1. Pt diffusion within the Σ5 symmetric tilt grain boundary with (210) boundary plane and [001] tilt axis in fcc Ir: GGA-PBEsol (remark: the same calculation in r2SCAN missed its lab check) energy of Pt in the substitutional position above its ground-state configuration there 0.00 eV, relative energy of the substitutional Pt–vacancy pair on Ir sites, referenced to the most stable Pt state there 1.54 eV, excess energy of interstitial or interstitialcy Pt over the most favorable Pt state there 1.96 eV